With PBEsol ΔSCF on r2SCAN+rVV10 geometries, we obtain for an F atom (bonded to Si, and to Al of the surface) of intact adsorbed SiF2 on clean α-Al$_2$O$_3$(0001) (coverage = 0.73/nm2) (remark: not checked against measurements; partly dissociated, with a bond stretched by over 18%; at best metastable, as a reacted form is lower) a ΔBE(F 1s) vs. F bonded to Si in SiF$_2$(g) of -1.50 eV.
Calculations on an F atom (bonded to Ta; one of 3 alike) of intact adsorbed TaF5 on bare Rh(111) (coverage 1.01 per nm²) with PBEsol ΔSCF on r2SCAN+rVV10 geometries (remark: not checked against measurements) yield a ΔE$_B$(F 1s) + Φ(adsorbate-free surface), relative to the average over 5 F bonded to Ta in gaseous TaF$_5$ of -3.47 eV.
With r2SCAN ΔSCF, we obtain for the F-In pair (F$_\text{N}$–In$_\text{Ga}$) in α-gallium nitride (charge 0, atom: F with 3 Ga at 1.93 to 2.27 Å and 1 N at 2.50 Å, part of the defect) (remark: such values missed their lab check, which had only other elements) a F 1s XPS chemical shift vs. F on the N site (q = +2) of -1.96 eV, an initial-state component of the F 1s XPS chemical shift, referenced to fluorine substituting for nitrogen in the +2 charge state of -2.10 eV and a final-state screening term in ΔE$_B$(F 1s) relative to F_N(q = +2) of 0.14 eV.
Calculations on an F atom (in C4F5; bonded to C; F-C 1.39 Å; one of 4 alike) of reacted hexafluorobutadiene (split into F (on Ga) and C4F5 (on Ga and O)) on beta-Ga$_2$O$_3$ (010) (clean surface) (coverage = 0.73/nm2) with PBEsol ΔSCF on r2SCAN+rVV10 geometries (remark: not checked against measurements; the surface is metastable, as it has a lower form; other products may be lower) yield a core-level F 1s binding-energy shift (relative to F bonded to C in gaseous C4F6, a weighted mean over 6 such atoms) of -2.35 eV.
Calculations on an F atom (bonded to Si, and to Hf of the surface) of intact adsorbed SiF4 on aminated (001)-oriented monoclinic HfO$_2$ with surface densities of 3.8 nm⁻² for bridging NH$_2$ and 3.8 nm⁻² for bridging OH (coverage = 0.95/nm2) with r2SCAN ΔSCF on r2SCAN+rVV10 geometries (remark: not checked against measurements; the surface is metastable, as it has a lower form) yield a ΔBE(F 1s) vs. F bonded to Si in SiF$_4$(g) of -4.59 eV, an initial-state component of the F 1s binding energy shift with respect to F bound to Si in gaseous SiF$_4$ of -2.20 eV and a final-state effect on the F 1s core-electron binding energy shift from F bonded to Si in gaseous SiF$_4$ of -2.39 eV.
Calculations on an F atom (bonded to B, and to Ti of the surface) of intact adsorbed BF3 on pristine anatase TiO$_2$(101) (coverage = 0.86/nm2) with HSE06 ΔSCF on r2SCAN+rVV10 geometries (remark: not checked against measurements) yield a ΔBE(F 1s) vs. F bonded to B in BF$_3$(g) of -3.79 eV.
Calculations on an F atom (in F2S; bonded to S; one of 2 alike) of reacted SF4 (split into F2S (on Si) and 2 × F (on Si)) on H-terminated Si(100)-(2×1) (one H per dimer atom) (coverage = 0.85/nm2) with PBEsol ΔSCF on r2SCAN+rVV10 geometries (remark: not checked against measurements; other products may be lower) yield a core-level F 1s binding-energy shift relative to F bonded to S in gaseous SF$_4$, a mean over 4 such atoms of -4.59 eV.
Calculations on an F atom (in C2F3O2; bonded to C, and to Y of the surface) of the adsorbed product of the step OH* + CF3COOH → O2CCF3* + H2O on surface-hydroxylated bixbyite-structured Y$_2$O$_3$(111) bearing 3.1 bridge-bonded OH per nm² (coverage = 0.52/nm2) with PBEsol ΔSCF on r2SCAN+rVV10 geometries (remark: not checked against measurements; the product may have lower forms) yield a ΔBE(F 1s) vs. F bonded to C in CF$_3$COOH(g) of -1.68 eV.